[PBEsol on r2SCAN+rVV10 geometries] rock-salt MgO with 1 Zr for Mg and 2 Li for Mg in 16 formula units, lowest arrangement found, stress-free, space group Cm, pseudocubic axes a ≤ b ≤ c (remark: not checked against measurements): average a-axis dynamical effective charge of zirconium = 4.71 e, mean Born effective charge Z*_bb of Zr = 4.65 e, site-averaged BEC of Zr along c = 4.69 e, average a-axis dynamical effective charge of oxygen = -2.04 e, mean Born effective charge Z*_bb of O = -2.04 e, site-averaged BEC of O along c = -2.04 e
[PBEsol on r2SCAN+rVV10 geometries] perovskite SrTiO3/SrZrO3 (001) superlattice, stacking 1/3, all stresses relaxed, Pc structure, pc axes, a no longer than b (remark: not checked against measurements): average a-axis dynamical effective charge of zirconium = 5.96 e, mean Born effective charge Z*_bb of Zr = 5.96 e, site-averaged BEC of Zr along c = 6.15 e, average a-axis dynamical effective charge of oxygen = -2.78 e, mean Born effective charge Z*_bb of O = -2.78 e, site-averaged BEC of O along c = -2.85 e